Computed values

Crystal; Space group; System; Functional; Result
ordered Hf0.5Zr0.5O2; I-4m2; applied [110]–[001] shear of +3%; DFT-r2SCAN; "strain energy 0.951 meV per atom; shearing stress 0.722 GPa"
CuGaS2; P3m1; (0001) biaxial strain, ε = -3%; DFT-PBEsol; strain energy 18.08 meV per atom